Computed values

Within r²SCAN+rVV10, Cr_i in Al4Sb3As (space group P-43m) (ordered phase of the alloy) is found to have a chromium Bader net charge at a total defect charge of +2 of 0.80 e and a chromium Bader net charge at a total defect charge of +1 of 0.66 e.